{"compound": "interstitial H near the interface of Si4O5N2 on Si(001)", "system": "2.4 Å into the Si from interface 1, bonded to 2 Si at charge +1, bonded to 1 Si at charge -1", "method": "HSE", "remark": "one site in one model; a metastable level; its depth differs with its charge; this method missed its lab check", "(+1/0) charge transition level above the Si VBM [eV]": 1.02, "distance of the (+1/0) trap level below EC of Si [eV]": 0.11, "ε(+1/0) − E_VBM, a-Si₄O₅N₂ [eV]": 3.52, "CTL (+1/0) depth below the a-Si₄O₅N₂ CBM [eV]": 2.49, "(0/-1) charge transition level above the Si VBM [eV]": 0.70, "distance of the (0/-1) trap level below EC of Si [eV]": 0.42}
{"compound": "V_O defect in the interface region of HfO₂ on Si(001)", "system": "depth 4.2 Å in a-HfO₂ from interface 2, the lower face of Si(001), with 3 Hf nearest neighbours", "method": "HISS", "remark": "one site in one model; a metastable level in HSE06; the same calculation in HSE06 missed its lab check", "(+1/0) charge transition level above the Si VBM [eV]": 1.15}
{"compound": "ordinary near-interfacial Si-Si bond in atomistic model 3 of SiO₂ on a Si(001) substrate", "system": "1.6 Å from interface 1 on the Si side", "method": "HSE", "remark": "one site in one model; one charge is only metastable; this method missed its lab check", "(+2/+1) charge transition level above the Si VBM [eV]": -0.11, "(+2/0) charge transition level above the Si VBM [eV]": -0.56, "(+1/0) charge transition level above the Si VBM [eV]": -1.00}
{"compound": "V_O defect in the interface region of Al₂O₃ on Si(001)", "system": "Al₂O₃ on the top face of Si(001), site bonded to 2 Al plus 1 Si in the amorphous Al₂O₃, 1.4 Å from interface 1", "method": "HSE", "remark": "one site in one model; a nearby site is lower; a lower state of another sort isn't counted; this method missed its lab check", "(+1/0) charge transition level above the Si VBM [eV]": 0.66, "distance of the (+1/0) trap level below EC of Si [eV]": 0.47, "ε(+1/0) − E_VBM, a-Al₂O₃ [eV]": 2.96, "CTL (+1/0) depth below the a-Al₂O₃ CBM [eV]": 2.48}
{"compound": "interstitial H near the interface of Si3N4 on Si(001)", "system": "1.3 Å into the amorphous Si3N4 from interface 2, bonded to 1 N at charge +1, bonded to 1 Si at charge -1", "method": "HISS", "remark": "one site in one model; one charge is only metastable; a lower state of another sort isn't counted; the defect moves or rebonds away from this site; its depth differs with its charge; the same calculation in HSE06 missed its lab check", "(0/-1) charge transition level above the Si VBM [eV]": -0.11}
{"compound": "interstitial H near the interface of HfO2/SiO2 on Si(110)", "system": "2.3 Å into the amorphous HfO2 from interface 3, the second interface of SiO2 with HfO2, bonded to 1 O at charge +1, bonded to 3 Hf at charge -1", "method": "HSE", "remark": "one site in one model; one charge is only metastable; this method missed its lab check", "(0/-1) charge transition level above the Si VBM [eV]": -0.51, "distance of the (0/-1) trap level below EC of Si [eV]": 1.63, "ε(0/-1) − E_VBM, a-HfO₂ [eV]": 2.14, "CTL (0/-1) depth below the a-HfO₂ CBM [eV]": 3.41, "ε(0/-1) − E_VBM, a-SiO₂ [eV]": 2.73, "CTL (0/-1) depth below the a-SiO₂ CBM [eV]": 4.74}
{"compound": "a Si dangling bond (backed by two Si and one O) near the interface of Hf0.5Zr0.5O2/SiO2 on Si(001)", "system": "0.5 Å into the Si from interface 4, the lower (001) face of Si against SiO2", "method": "HISS", "remark": "one site in one model; one charge is only metastable; the same calculation in HSE06 failed its lab check", "(0/-1) charge transition level above the Si VBM [eV]": 1.45}
{"compound": "N dangling bond (backed by two Si) near the interface of Si₂N₂O on Si(001)", "system": "z = 3.2 Å into amorphous Si₂N₂O, with z = 0 at interface 2", "method": "TASK", "remark": "one site in one model; one charge is only metastable; the same calculation in HSE06 missed its lab check", "(+1/0) charge transition level above the Si VBM [eV]": -1.84, "(0/-1) charge transition level above the Si VBM [eV]": -0.58}
{"compound": "interstitial H near the interfaces of the ZrO₂/SiO₂ stack on Si(001)", "system": "1.0 Å into the Si from interface 1, the upper (001) face of Si against SiO2, bonded to 2 Si at charge +1, bonded to 1 Zr at charge -1", "method": "TASK", "remark": "one site in one model; one charge is only metastable; its depth differs with its charge; the same calculation in HSE06 missed its lab check", "(+1/-1) charge transition level above the Si VBM [eV]": -0.26}
{"compound": "•Si≡Si_3 centre near the interface of Si(001)/SiO₂/Al₂O₃", "system": "0.5 Å inside the Si from interface 1, where its top (001) surface meets SiO₂", "method": "TASK", "remark": "one site in one model; one charge is only metastable; the same calculation in HSE06 failed its lab check", "(+1/0) charge transition level above the Si VBM [eV]": -0.42}